Simulation summary

Within ωB97X-D3(BJ), the product complex of the gas-phase ligand exchange Mo(CH2CHCH2)Cp(CO)2 + SiH2Cl2 → MoHCp(CO)2 + SiHCl2CH2CHCH2 (singlet) is found to have a length of the Mo–C bond that is cleaved in the reaction of 3.80 angstrom, a Mayer bond order of the reaction's scissile Mo–C bond of 0.00, a length of the Si–H bond that is cleaved in the reaction of 1.82 angstrom, a Mayer bond order of the reaction's scissile Si–H bond of 0.30, a Mo–H separation for the bond created by the reaction of 1.72 angstrom and a molybdenum-hydrogen bond order from Mayer analysis for the bond that the reaction forms of 0.54.
the transition state of the gas-phase ligand exchange MoCp2Cl2 + AlCl3 → MoCpCl3 + AlCpCl2 (singlet path, step 1 of 2) was studied in ωB97X-D3(BJ) (remark: spin-contaminated), where its length of the Mo–C bond that is cleaved in the reaction equals 2.21 angstrom, its Mayer bond order of the reaction's scissile Mo–C bond equals 1.83, its length of the Al–Cl bond that is cleaved in the reaction equals 2.13 angstrom, its Mayer bond order of the reaction's scissile Al–Cl bond equals 0.98, its Mo–Cl separation for the bond created by the reaction equals 3.31 angstrom and its molybdenum-chlorine bond order from Mayer analysis for the bond that the reaction forms equals 0.19.